Relaxed structures from a DFT study of C on Ge's site at the 90° Shockley partial in Ge (Fd-3m)

They can include metastable forms and reference structures, such as a clean host or a free molecule. Learned potentials proposed many of the starting structures, and made any amorphous part.

The defect in the dipole's cell (CGe575), relaxed in r2SCAN:
576
Lattice="19.6666 -19.7399 -0.006 21.9507 19.7399 -0.0039 0 0 16.0607" pbc="T T T"
Ge 17.185 -13.557 0.049
Ge 24.105 -13.557 0.039
Ge 19.497 -12.735 0.038
Ge 26.371 -12.685 0.028
Ge 12.456 -10.284 0.035
Ge 19.464 -10.272 -0.006
Ge 14.796 -9.448 -0.001
Ge 32.077 6.044 0.046
Ge 27.421 9.426 0.009
Ge 22.744 10.282 -0.006
Ge 29.754 10.277 0.036
Ge 15.829 12.712 0.035
Ge 22.71 12.744 0.039
Ge 18.1 13.572 0.042
Ge 25.023 13.562 0.049
Ge 21.936 -16.856 0.101
Ge 17.289 -16.017 0.093
Ge 7.799 -6.955 0.058
Ge 10.131 -6.047 0.051
Ge 10.12 -3.521 0.073
Ge 33.139 -2.951 0.125
Ge 5.275 -2.872 0.116
Ge 36.933 2.881 0.107
Ge 9.039 3.029 0.115
Ge 32.095 3.524 0.066
Ge 4.539 3.729 0.101
Ge 34.409 6.952 0.05
Ge 17.996 16.024 0.1
Ge 24.919 16.025 0.095
Ge 20.268 16.866 0.104
Ge 39.632 -0.412 0.191
Ge 2.583 0.422 0.203
Ge 4.939 -0.41 0.268
Ge 37.283 0.424 0.257
Ge 9.488 0.65 0.548
Ge 32.62 -0.581 0.598
Ge 11.866 0.669 1.49
Ge 30.13 -0.545 1.824
Ge 16.456 -0.411 1.762
Ge 18.821 0.416 1.825
Ge 25.869 0.423 1.796
Ge 29.774 -10.22 1.934
Ge 32.081 -7.074 1.93
Ge 25.225 -6.986 1.94
Ge 20.672 -6.156 1.943
Ge 27.523 -6.185 1.918
Ge 20.789 -3.694 1.902
Ge 27.579 -3.748 1.886
Ge 13.732 -3.63 1.898
Ge 29.872 -2.991 1.923
Ge 16.136 -2.862 1.89
Ge 23.128 -2.852 1.892
Ge 23.477 -0.408 1.857
Ge 19.102 2.869 1.887
Ge 26.065 2.872 1.874
Ge 12.308 3.051 1.862
Ge 28.473 3.548 1.904
Ge 21.435 3.71 1.898
Ge 14.62 3.761 1.875
Ge 14.676 6.201 1.917
Ge 21.541 6.172 1.94
Ge 16.977 7.004 1.94
Ge 10.12 7.105 1.935
Ge 12.428 10.249 1.938
Ge 22.955 -12.73 2.041
Ge 15.973 -10.271 2.012
Ge 22.917 -10.274 1.993
Ge 18.303 -9.451 1.997
Ge 11.285 -9.434 2.045
Ge 25.206 -9.431 1.981
Ge 18.34 -6.985 1.953
Ge 11.303 -6.92 2.047
Ge 34.349 -6.221 2.038
Ge 13.662 -6.118 1.959
Ge 28.56 6.057 1.987
Ge 7.849 6.258 2.046
Ge 30.903 6.894 2.047
Ge 23.872 6.994 1.951
Ge 30.917 9.411 2.045
Ge 16.996 9.45 1.983
Ge 23.906 9.459 1.996
Ge 19.289 10.288 1.995
Ge 26.239 10.269 2.011
Ge 19.25 12.743 2.042
Ge 18.479 -16.848 2.109
Ge 20.771 -16.018 2.1
Ge 13.671 -13.587 2.067
Ge 20.662 -13.561 2.051
Ge 15.996 -12.743 2.051
Ge 6.587 -6.151 2.07
Ge 34.276 -3.785 2.106
Ge 6.506 -3.674 2.11
Ge 36.512 -2.884 2.11
Ge 8.826 -2.77 2.12
Ge 33.388 2.778 2.117
Ge 5.687 2.896 2.119
Ge 35.704 3.682 2.103
Ge 7.909 3.826 2.111
Ge 26.213 12.745 2.05
Ge 21.544 13.571 2.053
Ge 21.435 16.028 2.102
Ge 23.727 16.855 2.111
Ge 1.469 -0.42 2.206
Ge 40.737 0.428 2.198
Ge 36.177 -0.432 2.282
Ge 6.049 0.443 2.3
Ge 8.431 -0.326 2.485
Ge 33.811 0.348 2.461
Ge 12.933 -0.31 3.573
C 29.236 0.302 3.633
Ge 27.197 -0.307 3.738
Ge 15.334 0.429 3.744
Ge 19.943 -0.417 3.837
Ge 22.302 0.429 3.837
Ge 29.55 2.399 3.842
Ge 28.626 -9.444 3.945
Ge 28.626 -7.026 3.927
Ge 30.941 -6.327 3.932
Ge 24.138 -6.114 3.943
Ge 30.939 -3.929 3.909
Ge 17.284 -3.699 3.904
Ge 24.268 -3.64 3.9
Ge 19.647 -2.872 3.901
Ge 12.56 -2.761 3.897
Ge 26.605 -2.778 3.876
Ge 15.671 2.876 3.874
Ge 22.57 2.884 3.9
Ge 17.989 3.701 3.898
Ge 24.931 3.701 3.902
Ge 11.258 3.935 3.895
Ge 18.09 6.16 3.942
Ge 11.261 6.337 3.931
Ge 13.574 7.044 3.929
Ge 13.574 9.465 3.948
Ge 26.37 -12.689 4.043
Ge 19.469 -10.267 4.009
Ge 26.337 -10.255 3.992
Ge 14.784 -9.464 4.014
Ge 21.782 -9.433 3.996
Ge 14.82 -6.974 3.971
Ge 21.823 -6.967 3.954
Ge 17.176 -6.168 3.954
Ge 25.027 6.167 3.952
Ge 20.401 6.997 3.953
Ge 27.384 6.953 3.968
Ge 27.416 9.442 4.012
Ge 20.431 9.457 3.997
Ge 15.864 10.276 3.994
Ge 22.744 10.282 4.008
Ge 29.753 10.281 4.048
Ge 15.829 12.712 4.043
Ge 21.936 -16.857 4.116
Ge 17.29 -16.019 4.109
Ge 17.186 -13.557 4.064
Ge 24.104 -13.559 4.054
Ge 19.499 -12.732 4.053
Ge 12.441 -10.312 4.05
Ge 7.799 -6.952 4.071
Ge 10.131 -6.046 4.065
Ge 10.12 -3.521 4.087
Ge 33.142 -2.991 4.125
Ge 5.274 -2.872 4.131
Ge 36.933 2.877 4.123
Ge 9.04 3.029 4.13
Ge 32.013 3.395 4.073
Ge 4.539 3.728 4.116
Ge 32.04 5.964 4.058
Ge 34.382 6.909 4.064
Ge 22.709 12.744 4.054
Ge 18.1 13.571 4.056
Ge 25.023 13.561 4.064
Ge 17.997 16.023 4.111
Ge 24.918 16.024 4.11
Ge 20.268 16.866 4.118
Ge 39.62 -0.413 4.213
Ge 2.583 0.422 4.219
Ge 4.939 -0.411 4.284
Ge 37.262 0.417 4.279
Ge 32.661 -0.598 4.486
Ge 9.488 0.65 4.563
Ge 30.208 -0.516 5.233
Ge 11.866 0.669 5.505
Ge 25.848 0.425 5.737
Ge 29.871 -2.941 5.826
Ge 16.456 -0.411 5.777
Ge 23.46 -0.404 5.812
Ge 18.821 0.417 5.838
Ge 32.084 -7.085 5.948
Ge 27.53 -6.178 5.929
Ge 20.786 -3.695 5.91
Ge 27.592 -3.738 5.884
Ge 13.732 -3.63 5.912
Ge 16.136 -2.861 5.905
Ge 23.123 -2.848 5.897
Ge 19.102 2.87 5.901
Ge 26.074 2.869 5.91
Ge 12.308 3.051 5.877
Ge 28.489 3.537 5.86
Ge 21.435 3.71 5.911
Ge 14.62 3.761 5.89
Ge 28.557 6.053 5.937
Ge 14.676 6.201 5.932
Ge 15.969 -10.276 6.025
Ge 22.919 -10.272 6.008
Ge 29.774 -10.222 5.95
Ge 18.299 -9.454 6.01
Ge 25.209 -9.428 5.994
Ge 18.337 -6.987 5.965
Ge 25.232 -6.982 5.953
Ge 20.669 -6.157 5.954
Ge 13.662 -6.118 5.973
Ge 21.542 6.172 5.955
Ge 30.9 6.89 6.046
Ge 16.977 7.005 5.955
Ge 23.873 6.994 5.964
Ge 10.119 7.103 5.951
Ge 16.995 9.451 5.997
Ge 23.906 9.46 6.01
Ge 12.43 10.241 5.958
Ge 19.288 10.288 6.01
Ge 26.238 10.269 6.023
Ge 18.48 -16.848 6.125
Ge 20.771 -16.018 6.115
Ge 13.662 -13.598 6.081
Ge 20.663 -13.561 6.067
Ge 15.989 -12.75 6.064
Ge 22.956 -12.729 6.055
Ge 11.284 -9.435 6.057
Ge 11.303 -6.921 6.059
Ge 6.587 -6.151 6.084
Ge 34.351 -6.231 6.05
Ge 34.287 -3.797 6.113
Ge 6.506 -3.674 6.125
Ge 36.516 -2.887 6.123
Ge 8.825 -2.77 6.135
Ge 33.366 2.753 6.117
Ge 5.688 2.895 6.135
Ge 35.688 3.668 6.111
Ge 7.91 3.825 6.127
Ge 7.849 6.257 6.062
Ge 30.917 9.409 6.051
Ge 19.248 12.743 6.058
Ge 26.213 12.745 6.065
Ge 21.543 13.571 6.068
Ge 21.433 16.027 6.118
Ge 23.726 16.854 6.126
Ge 1.468 -0.421 6.22
Ge 40.736 0.428 6.212
Ge 36.119 -0.442 6.294
Ge 6.049 0.443 6.316
Ge 8.431 -0.326 6.501
Ge 33.719 0.313 6.474
Ge 29.276 0.331 7.518
Ge 12.934 -0.31 7.588
Ge 19.957 -0.416 7.844
Ge 26.889 -0.41 7.758
Ge 15.334 0.429 7.759
Ge 22.323 0.427 7.836
Ge 28.632 -7.014 7.94
Ge 30.935 -6.273 7.92
Ge 30.934 -3.856 7.87
Ge 17.289 -3.695 7.917
Ge 24.225 -3.682 7.911
Ge 19.652 -2.869 7.913
Ge 26.543 -2.856 7.883
Ge 12.561 -2.762 7.912
Ge 29.644 2.764 7.903
Ge 15.67 2.878 7.89
Ge 22.568 2.883 7.915
Ge 17.989 3.702 7.913
Ge 24.923 3.707 7.919
Ge 11.258 3.935 7.911
Ge 11.261 6.337 7.947
Ge 13.575 7.042 7.947
Ge 19.462 -10.274 8.023
Ge 26.341 -10.249 8.006
Ge 14.794 -9.45 8.028
Ge 21.773 -9.444 8.01
Ge 28.63 -9.434 7.959
Ge 14.827 -6.964 7.985
Ge 21.807 -6.983 7.967
Ge 17.181 -6.162 7.968
Ge 24.117 -6.142 7.955
Ge 18.089 6.162 7.958
Ge 25.03 6.169 7.965
Ge 27.395 6.931 7.962
Ge 20.401 6.997 7.968
Ge 27.42 9.427 8.015
Ge 13.576 9.461 7.967
Ge 20.431 9.458 8.013
Ge 15.865 10.275 8.01
Ge 22.743 10.283 8.023
Ge 21.936 -16.856 8.131
Ge 17.282 -16.022 8.121
Ge 17.181 -13.561 8.078
Ge 24.105 -13.557 8.069
Ge 19.494 -12.737 8.067
Ge 26.372 -12.685 8.057
Ge 12.455 -10.287 8.064
Ge 7.8 -6.955 8.084
Ge 10.131 -6.047 8.079
Ge 10.12 -3.522 8.102
Ge 33.17 -3.008 8.143
Ge 5.273 -2.872 8.147
Ge 36.924 2.875 8.133
Ge 9.04 3.028 8.146
Ge 32.084 3.519 8.088
Ge 4.539 3.729 8.131
Ge 32.074 6.04 8.073
Ge 34.405 6.948 8.079
Ge 29.753 10.276 8.058
Ge 15.829 12.71 8.06
Ge 22.708 12.745 8.069
Ge 18.099 13.571 8.072
Ge 25.022 13.561 8.079
Ge 17.995 16.024 8.129
Ge 24.917 16.024 8.126
Ge 20.266 16.866 8.133
Ge 39.605 -0.414 8.218
Ge 2.581 0.421 8.234
Ge 4.938 -0.411 8.3
Ge 37.24 0.414 8.279
Ge 32.716 -0.637 8.581
Ge 9.49 0.65 8.579
Ge 30.338 -0.649 9.483
Ge 11.869 0.669 9.521
Ge 16.461 -0.411 9.788
Ge 18.827 0.416 9.848
Ge 25.773 0.426 9.792
Ge 32.074 -7.057 9.948
Ge 27.527 -6.178 9.944
Ge 20.78 -3.697 9.927
Ge 27.587 -3.74 9.901
Ge 13.734 -3.628 9.927
Ge 29.895 -3.023 9.882
Ge 16.139 -2.86 9.919
Ge 23.114 -2.855 9.915
Ge 23.413 -0.403 9.854
Ge 19.102 2.87 9.916
Ge 26.078 2.874 9.917
Ge 12.308 3.052 9.893
Ge 28.48 3.637 9.919
Ge 21.434 3.709 9.926
Ge 14.62 3.762 9.908
Ge 15.971 -10.271 10.041
Ge 22.916 -10.274 10.023
Ge 29.773 -10.218 9.965
Ge 18.301 -9.452 10.025
Ge 25.207 -9.431 10.009
Ge 18.336 -6.986 9.981
Ge 25.228 -6.986 9.967
Ge 20.666 -6.159 9.97
Ge 13.665 -6.114 9.988
Ge 28.547 6.118 9.985
Ge 14.675 6.204 9.952
Ge 21.544 6.171 9.969
Ge 16.977 7.006 9.972
Ge 23.875 6.996 9.979
Ge 10.12 7.106 9.966
Ge 16.994 9.453 10.016
Ge 23.907 9.46 10.025
Ge 12.424 10.262 9.964
Ge 19.288 10.288 10.027
Ge 26.242 10.262 10.032
Ge 18.475 -16.849 10.137
Ge 20.768 -16.019 10.129
Ge 13.669 -13.586 10.096
Ge 20.66 -13.562 10.081
Ge 15.994 -12.745 10.08
Ge 22.954 -12.731 10.07
Ge 11.289 -9.425 10.073
Ge 11.305 -6.914 10.075
Ge 6.588 -6.153 10.098
Ge 34.353 -6.239 10.071
Ge 34.292 -3.81 10.139
Ge 6.507 -3.676 10.139
Ge 36.514 -2.881 10.143
Ge 8.827 -2.771 10.15
Ge 33.379 2.781 10.139
Ge 5.688 2.896 10.15
Ge 35.699 3.679 10.129
Ge 7.91 3.826 10.141
Ge 7.85 6.259 10.076
Ge 30.906 6.916 10.068
Ge 30.921 9.426 10.07
Ge 19.246 12.744 10.075
Ge 26.215 12.74 10.076
Ge 21.541 13.571 10.084
Ge 21.43 16.029 10.134
Ge 23.725 16.853 10.143
Ge 1.461 -0.422 10.232
Ge 40.724 0.425 10.221
Ge 36.15 -0.431 10.326
Ge 6.051 0.443 10.33
Ge 8.432 -0.327 10.515
Ge 33.772 0.343 10.518
Ge 12.94 -0.31 11.604
Ge 29.292 0.325 11.622
Ge 26.893 -0.415 11.773
Ge 15.344 0.427 11.777
Ge 30.945 -3.903 11.921
Ge 17.287 -3.695 11.935
Ge 24.222 -3.685 11.926
Ge 19.649 -2.871 11.931
Ge 26.539 -2.859 11.902
Ge 12.564 -2.76 11.927
Ge 19.937 -0.416 11.868
Ge 22.289 0.43 11.868
Ge 29.654 2.774 11.917
Ge 15.672 2.876 11.905
Ge 22.568 2.884 11.93
Ge 17.99 3.699 11.929
Ge 24.928 3.708 11.93
Ge 11.258 3.936 11.926
Ge 19.463 -10.273 12.038
Ge 26.338 -10.252 12.022
Ge 14.795 -9.447 12.044
Ge 21.774 -9.445 12.025
Ge 28.627 -9.437 11.975
Ge 14.827 -6.963 12.001
Ge 21.806 -6.984 11.983
Ge 28.628 -7.017 11.956
Ge 30.941 -6.305 11.956
Ge 17.181 -6.162 11.984
Ge 24.116 -6.144 11.97
Ge 18.092 6.16 11.973
Ge 25.03 6.173 11.982
Ge 11.26 6.339 11.962
Ge 20.404 6.995 11.984
Ge 27.384 6.968 11.998
Ge 13.571 7.057 11.961
Ge 13.567 9.482 11.982
Ge 20.433 9.456 12.028
Ge 27.416 9.45 12.043
Ge 15.862 10.278 12.03
Ge 22.745 10.282 12.039
Ge 21.934 -16.856 12.145
Ge 17.288 -16.019 12.138
Ge 17.184 -13.558 12.094
Ge 24.104 -13.557 12.084
Ge 19.496 -12.736 12.083
Ge 26.371 -12.687 12.072
Ge 12.456 -10.282 12.08
Ge 7.801 -6.949 12.101
Ge 10.133 -6.043 12.095
Ge 10.123 -3.519 12.117
Ge 32.091 3.531 12.11
Ge 4.538 3.729 12.146
Ge 32.078 6.051 12.09
Ge 34.41 6.954 12.095
Ge 29.755 10.286 12.077
Ge 15.825 12.713 12.086
Ge 22.709 12.744 12.084
Ge 18.096 13.574 12.09
Ge 25.026 13.554 12.094
Ge 17.991 16.027 12.149
Ge 24.92 16.019 12.14
Ge 33.165 -3.005 12.158
Ge 5.275 -2.874 12.161
Ge 39.618 -0.412 12.243
Ge 2.581 0.421 12.244
Ge 36.931 2.879 12.152
Ge 9.041 3.03 12.161
Ge 20.264 16.866 12.153
Ge 4.938 -0.412 12.311
Ge 37.26 0.42 12.311
Ge 32.723 -0.631 12.609
Ge 9.49 0.65 12.593
Ge 11.868 0.669 13.535
Ge 30.357 -0.649 13.591
Ge 16.465 -0.412 13.813
Ge 25.77 0.425 13.801
Ge 20.781 -3.697 13.944
Ge 27.583 -3.74 13.92
Ge 13.735 -3.628 13.944
Ge 29.89 -3.026 13.908
Ge 16.14 -2.86 13.938
Ge 23.115 -2.855 13.932
Ge 23.412 -0.404 13.868
Ge 18.833 0.415 13.88
Ge 19.102 2.869 13.933
Ge 26.077 2.873 13.93
Ge 12.308 3.052 13.908
Ge 28.48 3.633 13.931
Ge 21.433 3.707 13.943
Ge 14.62 3.763 13.92
Ge 22.917 -10.274 14.039
Ge 29.772 -10.217 13.981
Ge 18.301 -9.452 14.041
Ge 25.207 -9.431 14.025
Ge 32.07 -7.052 13.993
Ge 18.337 -6.986 13.997
Ge 25.227 -6.986 13.983
Ge 20.667 -6.159 13.986
Ge 27.525 -6.179 13.96
Ge 13.666 -6.114 14.005
Ge 28.549 6.115 14.001
Ge 14.675 6.205 13.96
Ge 21.544 6.17 13.988
Ge 16.977 7.004 13.986
Ge 23.875 6.996 13.996
Ge 10.119 7.107 13.981
Ge 16.995 9.45 14.03
Ge 23.907 9.46 14.042
Ge 12.422 10.266 13.994
Ge 19.288 10.288 14.04
Ge 20.77 -16.018 14.145
Ge 13.67 -13.585 14.113
Ge 20.662 -13.561 14.097
Ge 15.996 -12.744 14.096
Ge 22.955 -12.73 14.085
Ge 15.972 -10.27 14.056
Ge 11.29 -9.424 14.09
Ge 11.306 -6.913 14.091
Ge 6.588 -6.152 14.116
Ge 34.346 -6.221 14.095
Ge 35.7 3.68 14.145
Ge 7.849 6.259 14.092
Ge 30.907 6.917 14.087
Ge 30.921 9.427 14.087
Ge 26.243 10.262 14.063
Ge 19.248 12.744 14.088
Ge 26.216 12.74 14.1
Ge 21.543 13.57 14.099
Ge 21.434 16.027 14.149
Ge 18.479 -16.847 14.154
Ge 34.276 -3.786 14.168
Ge 6.507 -3.675 14.155
Ge 36.509 -2.876 14.164
Ge 8.826 -2.771 14.165
Ge 1.473 -0.421 14.247
Ge 40.743 0.429 14.238
Ge 33.382 2.775 14.155
Ge 5.687 2.896 14.164
Ge 7.909 3.827 14.156
Ge 23.727 16.853 14.156
Ge 6.048 0.443 14.344
Ge 36.15 -0.426 14.35
Ge 8.431 -0.326 14.529
Ge 33.761 0.338 14.563
Ge 12.934 -0.31 15.618
Ge 29.286 0.325 15.737
Ge 26.893 -0.411 15.781
Ge 15.334 0.429 15.79
Ge 24.227 -3.683 15.944
Ge 26.545 -2.856 15.924
Ge 12.561 -2.762 15.943
Ge 19.965 -0.417 15.897
Ge 22.335 0.425 15.907
Ge 29.652 2.774 15.93
Ge 15.67 2.877 15.919
Ge 22.567 2.882 15.946
Ge 17.99 3.7 15.944
Ge 24.919 3.708 15.939
Ge 11.258 3.935 15.94
Ge 26.339 -10.25 16.038
Ge 21.774 -9.444 16.041
Ge 28.629 -9.435 15.991
Ge 14.828 -6.963 16.017
Ge 21.807 -6.983 15.999
Ge 28.626 -7.014 15.974
Ge 30.927 -6.267 15.994
Ge 17.183 -6.162 16.001
Ge 24.117 -6.143 15.987
Ge 30.921 -3.85 15.972
Ge 17.291 -3.695 15.952
Ge 19.655 -2.869 15.951
Ge 18.09 6.16 15.988
Ge 25.03 6.169 15.999
Ge 11.261 6.337 15.976
Ge 27.396 6.929 16.033
Ge 13.574 7.045 15.974
Ge 20.401 6.997 15.998
Ge 13.574 9.465 15.994
Ge 20.432 9.457 16.042
Ge 15.864 10.276 16.042
